Computed values

crystal & functional & remark & result \\
\hline
Si$_{45}$H$_{28}$N$_{27}$ glass (1.981 g/cm3) & r2SCAN+rVV10 & a learned potential made the glass; this method failed its lab check; its conductivities tend to be low & Allen-Feldman thermal conductivity (100 K) 0.296 W/(m K); Allen-Feldman thermal conductivity (150 K) 0.410 W/(m K); Allen-Feldman thermal conductivity (200 K) 0.487 W/(m K); Allen-Feldman thermal conductivity (250 K) 0.541 W/(m K); Allen-Feldman thermal conductivity (400 K) 0.628 W/(m K); Allen-Feldman thermal conductivity (500 K) 0.657 W/(m K) \\
(HfO$_2$)$_{0.964}$(La$_2$O$_3$)$_{0.036}$ glass & r2SCAN+rVV10 & a learned potential made the glass; this method failed its lab check; its conductivities tend to be low & Allen-Feldman thermal conductivity (600 K) 0.996 W/(m K) \\
(In$_2$O$_3$)$_{0.615}$(ZnO)$_{0.291}$(Al$_2$O$_3$)$_{0.094}$ glass & r2SCAN+rVV10 & a learned potential made the glass; this method failed its lab check; its conductivities tend to be low & Allen-Feldman thermal conductivity (600 K) 0.874 W/(m K) \\
(Al$_2$O$_3$)$_{0.408}$(SiO$_2$)$_{0.31}$(SrO)$_{0.282}$ glass & r2SCAN+rVV10 & a learned potential made the glass; this method failed its lab check; its conductivities tend to be low & Allen-Feldman thermal conductivity (600 K) 1.05 W/(m K) \\
(Al$_2$O$_3$)$_{0.429}$(MgO)$_{0.471}$(SiO$_2$)$_{0.1}$ glass & r2SCAN+rVV10 & a learned potential made the glass; this method failed its lab check; its conductivities tend to be low & Allen-Feldman thermal conductivity (100 K) 0.579 W/(m K); Allen-Feldman thermal conductivity (150 K) 0.901 W/(m K); Allen-Feldman thermal conductivity (200 K) 1.14 W/(m K); Allen-Feldman thermal conductivity (250 K) 1.31 W/(m K); Allen-Feldman thermal conductivity (400 K) 1.58 W/(m K); Allen-Feldman thermal conductivity (500 K) 1.67 W/(m K) \\
(ZrO$_2$)$_{0.919}$(Ta$_2$O$_5$)$_{0.049}$(La$_2$O$_3$)$_{0.032}$ glass & r2SCAN+rVV10 & a learned potential made the glass; this method failed its lab check; its conductivities tend to be low & Allen-Feldman thermal conductivity (600 K) 1.11 W/(m K) \\
Si$_{46}$H$_{27}$C$_{14}$N$_{13}$ glass (2.032 g/cm3) & r2SCAN+rVV10 & a learned potential made the glass; this method failed its lab check; its conductivities tend to be low & Allen-Feldman thermal conductivity (100 K) 0.290 W/(m K); Allen-Feldman thermal conductivity (150 K) 0.407 W/(m K); Allen-Feldman thermal conductivity (200 K) 0.485 W/(m K); Allen-Feldman thermal conductivity (250 K) 0.539 W/(m K); Allen-Feldman thermal conductivity (400 K) 0.626 W/(m K); Allen-Feldman thermal conductivity (500 K) 0.654 W/(m K) \\
amorphous Ti50Al30Hf20 oxide & r2SCAN+rVV10 & a learned potential made the glass; this method failed its lab check; its conductivities tend to be low & Allen-Feldman thermal conductivity (600 K) 1.34 W/(m K) \\
amorphous Ge15Se85 & r2SCAN+rVV10 & a learned potential made the glass; this method failed its lab check; its conductivities tend to be low & Allen-Feldman thermal conductivity (600 K) 0.133 W/(m K) \\
Si$_{0.58}$Ca$_{0.42}$O$_{1.189}$N$_{0.261}$ glass & r2SCAN+rVV10 & a learned potential made the glass; this method failed its lab check; its conductivities tend to be low & Allen-Feldman thermal conductivity (100 K) 0.461 W/(m K); Allen-Feldman thermal conductivity (150 K) 0.632 W/(m K); Allen-Feldman thermal conductivity (200 K) 0.743 W/(m K); Allen-Feldman thermal conductivity (250 K) 0.820 W/(m K); Allen-Feldman thermal conductivity (400 K) 0.947 W/(m K); Allen-Feldman thermal conductivity (500 K) 0.991 W/(m K) \\
(Al$_2$O$_3$)$_{0.82}$(Y$_2$O$_3$)$_{0.18}$ glass & r2SCAN+rVV10 & a learned potential made the glass; this method failed its lab check; its conductivities tend to be low & Allen-Feldman thermal conductivity (600 K) 1.51 W/(m K) \\
Ga$_{26}$Ge$_{20}$Se$_{54}$ glass & r2SCAN+rVV10 & a learned potential made the glass; this method failed its lab check; its conductivities tend to be low & Allen-Feldman thermal conductivity (600 K) 0.232 W/(m K) \\